formula & space group & functional & result \\
\hline
NbNTe & P4/nmm & r2SCAN+rVV10 & volume 18.9 Å³/atom \\
AlKSiO4 & P63, no. 173 & DFT-r2SCAN & net magnetic moment μ 0.00 Bohr magnetons per atom \\
CsLi4Cl5 & Cmmm & DFT-PBE & E_form -1.88 eV atom⁻¹ \\
PH5F2 & Cmme, no. 67 & r2SCAN+D4 & computed band gap 6.48 eV \\